SnAg₄La₅ (space group #123) | DFT-r2SCAN | formation enthalpy: -0.4 eV per atom
InLaTeSe (space group #6) | PET-MAD-S 1.6 (machine-learned potential) | formation enthalpy: -1.4 eV per atom
AlCuAgTi (space group #216) | DFT (LDA) | formation enthalpy: -0.2 eV per atom
CuNiCoZr (space group #47) | SevenNet-0 (machine-learned potential) | formation enthalpy: -0.2 eV per atom
Ag5Pt5Sn2 (space group Pmmm) | MS-B86bl (remark: doubtful: it includes the strain energy of another functional's geometry) | formation enthalpy: -0.1 eV per atom
C2N2S3 (space group Pnma) | SevenNet-l3i5+D3(BJ) (machine-learned potential) (remark: doubtful: it relaxed to a cell whose proportions differ from the given one's by over 8%) | formation enthalpy: 0.3 eV per atom
MnCsI₃ (space group #221) | GAM (remark: doubtful: it includes the strain energy of another functional's geometry) | formation enthalpy: -1.1 eV per atom
fluoroperovskite CaTlF₃ | DFT-HSE06 (remark: doubtful: two programs disagree under PBEsol) | formation enthalpy: -3.1 eV per atom
Ga₂Ti₅HfO₂ (space group #38) | SCAN+rVV10 (remark: doubtful: it includes the strain energy of another functional's geometry) | formation enthalpy: -1.5 eV per atom
IrPd3Ge2Si2 (space group P4mm) | DFT (LDA) (remark: doubtful: it includes the strain energy of another functional's geometry) | formation enthalpy: -0.5 eV per atom
Mn₂Rb₃CsSb₄ (space group #38) | MACE-MPA-0 (machine-learned potential) | formation enthalpy: -0.2 eV per atom
Fe₄MoV₅ (space group #123) | PET-OMat-S (machine-learned potential) | formation enthalpy: -0.1 eV per atom
CaRhAs (space group P42/mmc) | DFT-r2SCAN | formation enthalpy: -0.4 eV per atom
Nb₄Ta₃Hf (space group #65) | DFT-HSE06 (remark: doubtful: it includes the strain energy of another functional's geometry) | formation enthalpy: 0.1 eV per atom
Zn₂SnCaO₄ (space group #10) | DFT-r2SCAN | formation enthalpy: -1.7 eV per atom
Cu₃AgCo₂ (space group #123) | PET-OMat-S (machine-learned potential) | formation enthalpy: 0.2 eV per atom